Simulation summary

formula  space group  method  result
C12H7FO3  P-1  r2SCAN+rVV10  mean electron effective mass 5.20 electron masses
Ag5Br8Cu  I-4  r2SCAN+rVV10  site moments (Cu) 0.44 μB
B4Bi2CaO10  P-1  r2SCAN shifted to the HSE06 gap  onset of direct absorption at 1 per μm 4.91 eV; calculated onset above band gap 0.03 eV; onset of direct absorption at 10 per μm 5.03 eV; direct absorption at 589 nm 0.00 per μm; efficiency of an ideal solar cell 0.5 μm thick by direct absorption 0.0 %
Ca3Ga2Ge4O14  C2  r2SCAN  electron mass (at 11° from the normal to the ab plane) 0.38 m_e; electron mass (along b) 0.40 m_e; electron mass (at 11° from a) 0.41 m_e
Co4GeMn3  I4/mmm  r2SCAN  unscreened plasma energy of free electrons 2.98 eV; least unscreened plasma energy over polarisations 2.92 eV; sunlight absorbed by an opaque piece 47 %; daylight through a 10 nm film 19 %; mean interband ε2 from 800 to 2500 nm 30
Ca3Ga3Si  C2/m  r2SCAN  electrons per atom (filled shells, Ga 4s) 1.4; band centre from the Fermi level (filled shells, Ga 4s) -6.09 eV; electrons per atom (filled shells, Ga 4p) 2.7; band centre from the Fermi level (filled shells, Ga 4p) -2.26 eV; electrons per atom (filled shells, Si 3p) 3.2; band centre from the Fermi level (filled shells, Si 3p) -3.39 eV
CaYNi2P2  P-3m1  r2SCAN  mean Bader charge (Ca) 1.41 e; mean Bader charge (Y) 1.79 e; mean Bader charge (Ni) -0.37 e; mean Bader charge (P) -1.23 e
AgCa3Sr  P2_1/m  r2SCAN  nearest neighbours (Ca–Ag) 3.05 Å; nearest neighbours (Sr–Ag) 3.32 Å